## uncovered (111) face of copper, surface Cu atom (bonded to 9 Cu, and to Zr of the adsorbate; 0.3 Å below the adsorbate-free surface's top heavy atom) beside intact adsorbed ZrI4, coverage 1.14 per nm²
r²SCAN on r²SCAN+rVV10 geometries results
ground-state Bader charge of Cu: -0.39 e
final-state Bader charge of Cu, including the core-hole charge: 0.06 e